hydroxylated wurtzite ZnO(0001), with 5.6 bridging OH per nm², surface Zn atom (bonded to 4 O; 1.3 Å below the adsorbate-free surface's top heavy atom; one of 2 alike) beside the adsorbed product of the step O-H* + ZnMe2 → O-ZnMe* + CH4, coverage 0.92 per nm² / HSE06 ΔSCF on r2SCAN+rVV10 geometries (remark: its lab check passed, but had no case like this; the slab has an unscreened polarization field; the slab's own field lowers the top's lines by roughly 0.2 eV against the substrate's; the product may have lower forms) / zinc 2p3/2 core-electron binding energy shift (ΔCEBE) from the same level in the substrate 0.45 eV